r2SCAN+rVV10 run on a free-standing (011) film of 8 cation layers cut from polar orthorhombic (Pca21) HfO2, polar axis c, 1×2 cell, with 3 × (F⁻ added on the positive face and O replaced by F on the negative face) per 74 Å² cell (remark: not checked against measurements; it may have no barrier to the lower form; only metastable) finished: effective coordination number CN_eff for cation plane 1, starting from the surface with positive polarization charge = 5.6, effective coordination number CN_eff for cation plane 2, starting from the surface with positive polarization charge = 6.8, effective coordination number CN_eff for cation plane 3, starting from the surface with positive polarization charge = 6.8, effective coordination number CN_eff for cation plane 4, starting from the surface with positive polarization charge = 6.9, effective coordination number CN_eff for cation plane 5, starting from the surface with positive polarization charge = 6.8, effective coordination number CN_eff for cation plane 6, starting from the surface with positive polarization charge = 6.6
r2SCAN+rVV10 run on vacuum-separated Hf0.5Zr0.5O2 (001) slab containing 2 cation layers and constructed from the monoclinic structure (space group P21/c), interleaved Hf and Zr atomic planes, adsorbate-free (remark: not checked against measurements; it may have no barrier to the lower form; only metastable) finished: ECoN in cation layer 1 (numbered from the side with the higher vacuum level) = 5.0, ECoN in cation layer 2 (numbered from the side with the higher vacuum level) = 4.7
r2SCAN+rVV10 run on a free-standing (111) film of 3 cation layers cut from polar orthorhombic (Pca21) ZrO2, polar axis c, with 4 H2O taken up on each face and 1 × (H⁺ taken off on the positive face and H⁺ added on the negative face) per 46 Å² cell (remark: not checked against measurements) finished: effective coordination number CN_eff for cation plane 1, starting from the surface with positive polarization charge = 6.8, effective coordination number CN_eff for cation plane 2, starting from the surface with positive polarization charge = 6.7, effective coordination number CN_eff for cation plane 3, starting from the surface with positive polarization charge = 6.6